Computed values

r2SCAN+rVV10 predicts that a shorted capacitor of tetragonal (P4mm) KNbO3 (001) between Fe(001) electrodes (17 cation planes thick, ending in NbO2, bcc Fe strained to fit the film, abrupt single-domain model) (remark: not checked against measurements; sensitive to the k-mesh; carriers spilled into the film in r2SCAN+rVV10, so barriers and fields reflect a pinned band edge, not the interface) has an internal electric field along the film normal (positive along the polarization) of -2.7 MV/cm.
r2SCAN+rVV10 gives Al_Mo substitution at the coincidence-site-lattice interface between tetragonal MoSi2(110) and a graphene bilayer (solute on the most open Mo site, 0.71 nm² per solute atom, 4:13 surface-cell match, 13.9° rotation, graphene strain 2.1% and 1.8%) (remark: not checked against measurements; an idealized interface, with no sites tried inside the graphene) a bulk-to-segregation-site energy difference for the solute, substitutional in bulk MoSi2 as reference (negative = exothermic segregation) of -3.03 eV.